ordered W$_{0.6}$Mo$_{0.4}$(100) slab in C2/m, t$_{film}$ = 19.5 Å | DFT (LDA) (remark: doubtful: it includes the strain energy of another functional's geometry) | surface energy σ 3.79 J/m2